First-principles data

hexagonal SiC (4H, P6₃mc) with 3.0×10²¹ S atoms/cm³ occupying 6.25% of the Si positions, periodic neutral impurity centers of C_1h symmetry, pseudo-cubic site with a first shell of 4 C, pristine r2SCAN lattice vectors, non-SOC calculation by LAK on r2SCAN geometries (remark: not checked against measurements; other states lie between the host-like edges) => calculated bandgap shift upon doping, measured between the host-like band edges -0.103 eV
β-Ga2O3 (C2/m) with Lu on 1.67% of the Ga sites (6.3×10²⁰ cm⁻³), periodic array of neutral dopants, site beside 6 O, at the undoped r2SCAN lattice, no spin-orbit coupling by DFT (r2SCAN) (remark: the same calculation in HSE06 missed its lab check) => calculated bandgap shift upon doping, measured between the host-like band edges 0.064 eV